Calculated properties

Crystal; Space group; System; Functional; Remark; Result; observed
HfScZr2Cu4Si8; I4mm; -; LDA; -; average DOS within approximately ±0.4 eV of the Fermi level 0.411 states/eV per atom; -
Si6Ta2W; C222; -; PBE; -; average DOS within approximately ±0.4 eV of the Fermi level 0.280 states/eV per atom; -
C3Hf4N3Nb2; Pm; -; PBEsol; -; average DOS within approximately ±0.4 eV of the Fermi level 0.262 states/eV per atom; -
Al2NbTaTe8; -; atomically thin sheet; PBEsol; -; "average DOS within approximately ±0.4 eV of the Fermi level 0.396 states/eV per atom; mixing energy relative to isostructural AlNbTe4 and AlTaTe4 sheets -0.319 meV/atom"; -
Nb3Ti; Fm-3m; -; PBE; -; "average DOS within approximately ±0.4 eV of the Fermi level 1.643 states/eV per atom; Voigt–Reuss–Hill shear modulus 21.89 GPa; VRH-averaged elastic modulus E 62.68 GPa; highest Γ-point phonon frequency of the simulation cell 210.6 cm-1; mixing energy relative to Nb and Ti in the Im-3m structure 9.004 meV/atom"; Ti0.25Nb0.75 (alloy, Im-3m): Young's modulus 104 GPa (298 K, dynamic impact)
MoN2W; Pmm2; substitutional Bi impurity at the W site, substitution level 1/8; PBEsol; -; average DOS within approximately ±0.4 eV of the Fermi level 0.464 states/eV per atom; -
AsCuEu; P63/mmc; -; r2SCAN; doubtful; "average DOS within approximately ±0.4 eV of the Fermi level 0.926 states/eV per atom; spin polarization ratio near the Fermi energy 89.83 %"; -
FeNb4Si; P4/mcc; -; PBE; -; average DOS within approximately ±0.4 eV of the Fermi level 1.046 states/eV per atom; -
TiBiRu2O6; R3; -; optB88-vdW; -; average DOS within approximately ±0.4 eV of the Fermi level 0.470 states/eV per atom; -
As3SeZr2; P4mm; -; rVV10; -; average DOS within approximately ±0.4 eV of the Fermi level 0.242 states/eV per atom; -
N5NbTa4; P-6m2; neutral Ta vacancy (site 2 of 2), 40-atom simulation cell; r2SCAN; -; average DOS within approximately ±0.4 eV of the Fermi level 0.176 states/eV per atom; -
SnSi4CGe4; Cm; neutral Si vacancy (site 3 of 4), 30-atom cell; LDA; -; average DOS within approximately ±0.4 eV of the Fermi level 0.155 states/eV per atom; -
Ge4Pb3Sn; I-42m; -; PBE; -; average DOS within approximately ±0.4 eV of the Fermi level 0.151 states/eV per atom; -
C2HfZr; P4/mmm; substitutional Sc impurity at the Zr site, substitution level 1/8; PBEsol; -; average DOS within approximately ±0.4 eV of the Fermi level 0.159 states/eV per atom; -
bcc elemental iron; -; substitutional Zn atom, with 3.12% zinc; PBEsol; -; "average DOS within approximately ±0.4 eV of the Fermi level 0.950 states/eV per atom; spin polarization ratio near the Fermi energy 28.78 %; net magnetic moment of the simulation cell (spin only) 64.79 μB; maximum local spin moment 2.148 μB"; -
CSi5; I-4m2; substitutional Ge impurity at the Si site (site 2 of 3), substitution level 1/45; GFN1-xTB (tight binding); -; average DOS within approximately ±0.4 eV of the Fermi level 0.133 states/eV per atom; -